* C (Fd-3m), N on C's site next to Si on C's site, charge 0, spin 1/2, about Cs symmetry, nucleus: C with 4 C at 1.53 to 1.55 Å, 2.35 Å from the atom with the most spin: HSE smallest-magnitude principal value of the ¹³C hyperfine tensor 23.9 MHz, intermediate-magnitude principal value of the ¹³C hyperfine tensor 24.4 MHz, largest-magnitude principal value of the ¹³C hyperfine tensor 31.1 MHz, core-polarization contribution to the ¹³C isotropic hyperfine coupling constant -1.57 MHz